Calculated properties

Compound; Symmetry; Case; Theory; Remark; Result; measured
Cr3O5; C2/c; -; r2SCAN+U; -; formation energy -2.3 eV per atom; -
NiAlSb; P2_1/m; -; r2SCAN+rVV10; -; calculated band gap 0.0 eV; -
Au2RuSe3; Pm; -; r2SCAN+rVV10; -; volume 21 Å³ per atom; -
PtSi2O6; P4_2/mnm; -; r²SCAN; -; formation energy -2.1 eV per atom; -
Zn3Fe2Al4Te12; I-42m; -; HSE06+D3; -; net magnetic moment 0.0 μB per atom; -
MgSi2Se5; C2/m; -; r2SCAN+rVV10; -; formation energy -0.7 eV per atom; -
Hf2W4Co6Si; R-3m; double counting: fixed, bands: r2scan, kelvin: 600; r2SCAN+DMFT at 600 K with a fixed double counting; -; magnetic ions' share of the states at the poorer edge of the gap by DMFT, taken as 0 if there is no gap or a wide band sets it 0.00 %; -
CdTe; Pnnm; -; HSE06+D3; -; calculated band gap 1.6 eV; CdTe (F-43m): band gap = 1.45 eV (298 K)
BaAgO2; P4/mmm; -; HSE; -; calculated band gap 0.0 eV; -
PtSeO5; P-1; -; r2SCAN+rVV10; -; "largest atomic moment 0.31 μB; magnetisation 0.00 T; lead of parallel spins over the best other order -1 meV per magnetic atom"; -
C3Sb4; P-3m1; -; r2SCAN+rVV10; -; "density 5.45 g/cm³; energy above competing phases 29 meV/atom; cohesive energy 4.87 eV/atom; states at Fermi level 0.07 per eV per atom"; -
MgWMo2Se6; Cmcm; -; r2SCAN+rVV10; -; volume 21 Å³ per atom; -
WCu3As4; Cmc2_1; -; r2SCAN+rVV10; -; formation energy 0.1 eV per atom; -
Mn4BiAs2; P63/mmc; -; r²SCAN; -; volume 20 Å³ per atom; -
CeFe2BeB5; Imm2; (112) surface; r²SCAN; -; surface energy 2.0 J/m²; -
MgB4O7; Iba2; (101) face; r2SCAN+rVV10; perhaps lowered by a distortion; surface energy 1.1 J/m²; -
Sc3RhB2; Pmmm; -; r²SCAN; the magnetic order is undecided; net magnetic moment 0.1 μB per atom; -
AgMnVO4; Pnma; -; r2SCAN+U; -; "density 5.26 g/cm³; energy above competing phases 11 meV/atom"; -
ZrNbO4; C2/m; -; r²SCAN; -; formation energy -3.2 eV per atom; -
ScGaO; P-3; -; r²SCAN; -; volume 14 Å³ per atom; -
Ni10Co7Fe6Si7O40; P1; -; r²SCAN; -; bulk modulus 201 GPa; -
MnBe2; P6_3/mmc; double counting: fixed, bands: pbesol, kelvin: 600; PBEsol+DMFT at 600 K with a fixed double counting, paramagnetic; -; "paramagnet's gap by DMFT 0.0 eV; mass enhancement by DMFT 2.86; electronic heat capacity coefficient γ by DMFT, per formula unit 17.3 mJ/(mol K²); paramagnet's largest lasting local moment along one axis by DMFT 1.38 μB; largest instantaneous local moment along one axis by DMFT 2.39 μB"; -
NbMnB2; Pnma; -; r²SCAN; -; bulk modulus 254 GPa; -
YCr2Fe2Al8; Fmmm; -; r²SCAN; -; volume 15 Å³ per atom; -